Calculated properties

compound  space group  method  Debye temperature from elastic constants [K]
KNbO4Rb2  I-42m  r2SCAN  182.8